Computed values

isolated Mo adatom on a pseudomorphic Co monolayer on Ru(0001) by DFT-PBEsol (remark: the added element's arrangement is assumed) -> hcp versus fcc hollow energy difference, hcp minus fcc -0.428 eV
single Ir adatom on a 3% biaxially stretched Ir(111) surface by r2SCAN+rVV10 -> hcp versus fcc hollow energy difference, hcp minus fcc -0.148 eV